First-principles data

alpha-quartz SiO2, Ir in an interstitial position, charge 0, spin 1/2, about C1 symmetry, nucleus: Si with 4 O at 1.64 to 2.03 Å and 1 Ir at 2.25 Å, 2.25 Å from the atom with the most spin
functional: HSE06
remark: the isotropic part lacks core polarization
principal ²⁹Si hyperfine value (smallest in size): 33.0 MHz
principal ²⁹Si hyperfine value (middle in size): 33.9 MHz
principal ²⁹Si hyperfine value (largest in size): 35.9 MHz

hydroxyl-covered monoclinic ZrO2(-111) with a bridging OH density of 4.5 × 10¹⁴ cm⁻², C atom (in C12H10Co2O6; bonded to O and Co; one of 5 alike) of reacted dicobalt hexacarbonyl tert-butylacetylene (rearranged), at a coverage of 0.75/nm²
functional: PBEsol ΔSCF on r2SCAN+rVV10 geometries
remark: not checked against measurements; other products may be lower; less sure, as electrons probably drifted into a level that the hole pulls down
core-level C 1s binding-energy shift (relative to C bonded to O and Co in gaseous CCTBA, a mean over 6 such atoms): -0.91 eV